At the rev-vdW-DF2 level, COOH adsorbed on Ir(111) precovered with 1.9 acac per nm² (1.61 nm² cell, acac: acetylacetonate) shows a shortest bond from adsorbate O to surface Ir of 2.23 Å, a shortest bond from adsorbate C to surface Ir of 1.99 Å, a longest O-C bond length within the adsorbate of 1.32 Å and a O-H bond length within the adsorbate of 1.00 Å.